Task: estimate the PBE+D3(BJ) result for MoW3S8 (Imm2) (under biaxial strain of -2% in the (010) plane).
Answer: unit-cell parameter a 3.090 Å, lattice parameter b 24.39 Å, lattice constant c 5.352 Å, ρ 7.444 g/cm3, average nearest-neighbor distance ⟨d_NN⟩ 2.393 Å and smallest first-neighbour distance of molybdenum 2.388 Å

When unstrained KNbO3 (rhombic, Amm2) is measured, the density is 4.64 g/cm³.
Task: estimate the DFT-PBE result for rhombohedral KNbO3 (under biaxial strain of -0.8% in the (0001) plane).
Answer: unit-cell parameter a 5.689 Å, lattice constant c 7.087 Å, ρ 4.514 g/cm3, average nearest-neighbor distance ⟨d_NN⟩ 2.072 Å, smallest first-neighbour distance of oxygen 1.894 Å and maximum distance from O to its first-shell neighbors 1.894 Å